compound & symmetry & case & method & remark & result \\
\hline
ZrBr4 & P2/c & (001)-plane biaxial strain: +3% & r2SCAN+D3(BJ) & doubtful & hole mass (harmonic mean over directions) 1.684 m_e \\
MoVTaO8 & Cm & [001] axis strained by +2%, remaining dimensions unchanged & DFT (PBEsol) & - & hole mass (harmonic mean over directions) 2.373 m_e; energy relative to the unstrained cell 2.544 meV/atom; uniaxial stress, positive in tension 2.848 GPa \\
GaLaO3 & Pm-3m & - & DFT (PBEsol) & doubtful & hole mass (harmonic mean over directions) 0.977 m_e \\
ordered Mg0.375Zn0.625O & P3m1 & - & DFT (PBE) & - & hole mass (harmonic mean over directions) 0.855 m_e \\